First-principles data

Q: What does r2SCAN+rVV10 give for pseudomorphic Zn on 1L-WSe2 (2 ML film)?
A: The Φ is 4.37 eV, the shortest bond from the contact layer to a substrate Se atom is 2.69 Å, the mean Bader charge per first-layer atom is 0.09 e and the surface-layer spin moment per atom, magnitude, from Hirshfeld analysis is 0.00 Bohr magnetons.

Task: estimate the r2SCAN meta-GGA result for a free-standing wire, 0.98 nm across and running along [110], of rhodium aluminide in Pm-3m, cubic (24 atoms per unit cell, composition Al12Rh12) (remark: this method missed its lab check on elements' work functions).
Answer: work function Φ 4.47 eV